A nearest-neighbor v_Si–H_i pair in alpha-quartz silicon dioxide (P3221) (charge -3, atom: Si with 5 O at 1.63 to 1.84 Å, 1.8 Å from the defect) was studied in r2SCAN meta-GGA, where its net Bader charge on Si in the ground state equals 3.25 e and its shift in the QTAIM atomic charge of Si from its value in the defect-free crystal equals 0.02 e.
A surface Si atom (bonded to 3 Si, and to Al of the adsorbate; 0.2 Å below the adsorbate-free surface's top heavy atom) beside intact adsorbed AlMe2Cl on clean Si(100)-p(2×2) surface with asymmetric dimers (adsorbate coverage of 0.85 per nm²) was studied in r2SCAN on r2SCAN+rVV10 geometries (remark: partly dissociated, with a bond stretched by over 18%; at best metastable, as a reacted form is lower), where its net Bader charge of the silicon atom in the ground state equals -0.24 e and its Si Bader charge (core-hole state, incl. hole charge) equals -1.46 e.